DFT results

DFT (PBEsol) predicts that a 2D slab of Cd2SSe has a mean in-plane Young's modulus of the sheet of 63.71 N/m.
DFT (PBE) gives a 2D slab of tin monosulfide (SnS) a mean in-plane Young's modulus of the sheet of 23.94 N/m.
DFT (PBEsol) predicts that a 2D slab of cadmium iodide (CdI2) has a mean in-plane Young's modulus of the sheet of 24.38 N/m.
PET-OMat-S (machine-learned potential) predicts that a 2D slab of germanium telluride (GeTe) has a mean in-plane Young's modulus of the sheet of 28.41 N/m.
DFT (PBE) predicts that a sheet of BN has a mean in-plane Young's modulus of the sheet of 275.1 N/m.
MACE-MPA-0 (machine-learned potential) gives a 2D slab of chromium(III) oxychloride (CrOCl) a mean in-plane Young's modulus of the sheet of 117.0 N/m.
DFT (r2SCAN) gives a 2D slab of silver bromide (AgBr) a mean in-plane Young's modulus of the sheet of 8.17 N/m.
DFT (PBEsol) predicts that a sheet of ZnTe has a mean in-plane Young's modulus of the sheet of 19.40 N/m.
PET-OMAD-S (machine-learned potential) gives a 2D slab of hafnium ditelluride (HfTe2) a mean in-plane Young's modulus of the sheet of 43.29 N/m.
Stillinger-Weber (force field) predicts that a 2D slab of molybdenum diselenide (MoSe2) has a mean in-plane Young's modulus of the sheet of 103.3 N/m.
MACE-MPA-0 (machine-learned potential) predicts that a 2D slab of Ga2SeS has a mean in-plane Young's modulus of the sheet of 66.86 N/m.
Stillinger-Weber (force field) gives a 2D slab of molybdenum disulfide (MoS2) a mean in-plane Young's modulus of the sheet of 97.79 N/m.
DFT (PBE) predicts that a sheet of Ge has a mean in-plane Young's modulus of the sheet of 49.94 N/m.
DFT (PBEsol) gives a sheet of Sb2Te3 a mean in-plane Young's modulus of the sheet of 58.65 N/m.
SevenNet-l3i5 (machine-learned potential) predicts that a 2D slab of niobium disulfide (NbS2) has a mean in-plane Young's modulus of the sheet of 71.99 N/m.
PW91 predicts that a 2D slab of platinum disulfide (PtS2) has a mean in-plane Young's modulus of the sheet of 80.17 N/m.